Simulation summary

Sc5Ir4In(110) in P4/mmm, film thickness 4.4 Å / HSE06 hybrid DFT / theoretical Eg: 0.0 eV
Ge5S2Se2Te(010) in Cm, film thickness 3.9 Å / rev-vdW-DF2 / theoretical Eg: 1.2 eV
Co8Sn(101) in I4/mmm, film thickness 9.7 Å / PBEsol+DMFT / theoretical Eg: 0.0 eV
InAl2B2As5 in R3m, (11-20) surface, 5.7 Å film / HSE06 hybrid DFT / theoretical Eg: 0.7 eV
ZrSnO4(001) in C2/c, film thickness 3.8 Å / HSE06 hybrid DFT / theoretical Eg: 4.3 eV
TiTcCoSn(110) in F-43m, film thickness 6.5 Å / AM05 / theoretical Eg: 0.0 eV
Ba3Sr3Bi2SbCl3 in Cm / HISS / theoretical Eg: 1.8 eV
Mg5Y in R32 / HSE06 hybrid DFT / theoretical Eg: 0.0 eV